Simulation summary

Q: What does DSH give for monoclinic BaCdGeS4 (P2_1/m)?
A: The onset energy of strong light absorption (abs. coeff. 10/μm) is 4.704 eV, the reflectance at 589 nm is 15.33 %, the index of refraction at 589 nm is 2.287, the optical constant k at λ = 589 nm is 0.000, the index of refraction at 193 nm is 3.112 and the optical constant k at λ = 193 nm is 1.355.

Task: estimate the r2SCAN result for SrTa2O6 (P4/mmm) (+2% biaxial strain in the (001) plane, other dimensions held).
Answer: onset energy of strong light absorption (abs. coeff. 10/μm) 3.736 eV, reflectance at 589 nm 15.39 %, index of refraction at 589 nm 2.291, optical constant k at λ = 589 nm 0.000, index of refraction at 193 nm 1.471 and optical constant k at λ = 193 nm 1.853

Task: estimate the HSE06+D3(BJ) result for tetragonal BaAs2Nb2O9 (I4/mmm).
Answer: onset energy of strong light absorption (abs. coeff. 10/μm) 3.917 eV, reflectance at 589 nm 18.61 %, index of refraction at 589 nm 2.517, optical constant k at λ = 589 nm 0.000, index of refraction at 193 nm 2.067 and optical constant k at λ = 193 nm 1.860

Q: What does r2SCAN give for B6NP5 (Pmm2) (+3% biaxial strain in the (001) plane, other dimensions held)?
A: The onset energy of strong light absorption (abs. coeff. 10/μm) is 3.655 eV, the reflectance at 589 nm is 26.68 %, the index of refraction at 589 nm is 3.136, the optical constant k at λ = 589 nm is 0.047, the index of refraction at 193 nm is 3.655 and the optical constant k at λ = 193 nm is 3.138.

Q: What does TASK give for monoclinic SnPtSe4 (tin platinum selenide) (C2/m)?
A: The onset energy of strong light absorption (abs. coeff. 10/μm) is 1.708 eV, the reflectance at 589 nm is 40.98 %, the index of refraction at 589 nm is 4.029, the optical constant k at λ = 589 nm is 1.421, the index of refraction at 193 nm is 2.289 and the optical constant k at λ = 193 nm is 1.672.

Q: What does M11 give for MgIn2S4 (I422) (at 4 GPa)?
A: The onset energy of strong light absorption (abs. coeff. 10/μm) is 7.604 eV, the reflectance at 589 nm is 12.15 %, the index of refraction at 589 nm is 2.070, the optical constant k at λ = 589 nm is 0.000, the index of refraction at 193 nm is 2.434 and the optical constant k at λ = 193 nm is 0.000.

Q: What does optB88-vdW give for rhombohedral PTO (R-3c)?
A: The onset energy of strong light absorption (abs. coeff. 10/μm) is 2.580 eV, the reflectance at 589 nm is 29.30 %, the index of refraction at 589 nm is 3.360, the optical constant k at λ = 589 nm is 0.041, the index of refraction at 193 nm is 2.423 and the optical constant k at λ = 193 nm is 2.141.
Experimentally, PbTiO3 (tetragonal, P4mm) has a refractive index of 2.75 (at 589 nm).

Task: estimate the r2SCAN result for monoclinic MgZnTiO4 (magnesium zinc titanium oxide) (Cm).
Answer: onset energy of strong light absorption (abs. coeff. 10/μm) 3.606 eV, reflectance at 589 nm 14.47 %, index of refraction at 589 nm 2.228, optical constant k at λ = 589 nm 0.000, index of refraction at 193 nm 2.181 and optical constant k at λ = 193 nm 1.205

Task: estimate the HSE06 result for tetragonal Pb3SeTe2 (I4/mmm).
Answer: onset energy of strong light absorption (abs. coeff. 10/μm) 1.620 eV, reflectance at 589 nm 58.94 %, index of refraction at 589 nm 6.628, optical constant k at λ = 589 nm 2.527, index of refraction at 193 nm 1.162 and optical constant k at λ = 193 nm 1.173

Q: What does PBEsol give for rhombohedral Y2ScGaO6 (yttrium scandium gallium oxide) (R-3)?
A: The onset energy of strong light absorption (abs. coeff. 10/μm) is 5.106 eV, the reflectance at 589 nm is 14.55 %, the index of refraction at 589 nm is 2.233, the optical constant k at λ = 589 nm is 0.000, the index of refraction at 193 nm is 2.889 and the optical constant k at λ = 193 nm is 1.234.

Q: What does r2SCAN give for monoclinic CuNbO3 (copper niobium oxide) (P2_1/c) ((001)-plane biaxial strain: +2%)?
A: The onset energy of strong light absorption (abs. coeff. 10/μm) is 1.530 eV, the reflectance at 589 nm is 34.88 %, the index of refraction at 589 nm is 3.134, the optical constant k at λ = 589 nm is 1.470, the index of refraction at 193 nm is 1.967 and the optical constant k at λ = 193 nm is 1.477.

Task: estimate the TASK result for MgAl2GeO6 (R-3).
Answer: onset energy of strong light absorption (abs. coeff. 10/μm) 7.535 eV, reflectance at 589 nm 5.604 %, index of refraction at 589 nm 1.620, optical constant k at λ = 589 nm 0.000, index of refraction at 193 nm 1.777 and optical constant k at λ = 193 nm 0.000